DFT results

tetragonal LaNiGe3(100) (space group #107), 6.6 Å thick by PBEsol+DMFT → calculated band gap 0.0 eV
AgInSe2 (space group R3m) by PBEsol → calculated band gap 0.0 eV [observed: AgInSe2 (chalcopyrite, I-42d): band gap = 1.24 eV (direct)]
hexagonal Ir2B3 (space group #194) by r2SCAN → calculated band gap 0.0 eV
hexagonal CaZnGe(10-10) (space group #189), 17.9 Å thick by HSE06 → calculated band gap 0.0 eV
tetragonal Cd2ZrO4 (space group #95) by HLE17 → calculated band gap 3.0 eV
hexagonal neptunium triiodide (NpI3) (space group #176), (0001) facet, 9.1 Å thick by HSE06 (remark: not the ground state) → calculated band gap 3.4 eV
monoclinic SrCa5O6(010) (space group #12), 5.1 Å thick by r²SCAN+D3(BJ)-ATM → calculated band gap 1.7 eV
tetragonal BeCdGe2As4 (space group #82) by mBJ → calculated band gap 0.9 eV
cubic MgScZnIn(110) (space group #216), 7.2 Å thick by HISS → calculated band gap 0.0 eV
monoclinic Ag2HgGeS3Se(010) (space group #8), 4.0 Å thick by HSE06 → calculated band gap 2.8 eV
cubic ZrAuGa(110) (space group #216), 8.8 Å thick by HSE06 → calculated band gap 0.0 eV
tetragonal PbB2Se4 (space group #97) by HSE06 → calculated band gap 2.5 eV